V8Au (space group I4/mmm), -2% biaxial strain in the (001) plane
functional: r2SCAN meta-GGA
remark: without LO-TO splitting
highest phonon wavenumber at q = 0 (without LO–TO splitting): 349 cm-1